Measurements on unstrained SnO (litharge type (B10), P4/nmm) find a = 3.796 Å. Measurements on unstrained SnO (tetragonal, P4/nmm) find a density of 6.446 g/cm³. Calculations on romarchite (stannous oxide) (+1% biaxial strain in the (001) plane) with PBE+D3(BJ) yield a lattice parameter a of 3.875 angstrom, a unit-cell parameter c of 4.726 angstrom, a ρ of 6.303 g cm⁻³, a mean nearest-neighbor separation of 2.251 angstrom, a minimum first-shell distance around Sn of 2.251 angstrom and a distance from Sn to its farthest first-shell neighbor of 2.251 angstrom.
With r²SCAN, we obtain for Ti3PtSi4 (Pm) (-4.5% uniaxial strain along [001]) a lattice parameter a of 4.986 angstrom, a lattice parameter b of 3.778 angstrom, a unit-cell parameter c of 6.167 angstrom, a ρ of 6.451 g cm⁻³, a mean nearest-neighbor separation of 2.482 angstrom and a minimum first-shell distance around Ti of 2.508 angstrom.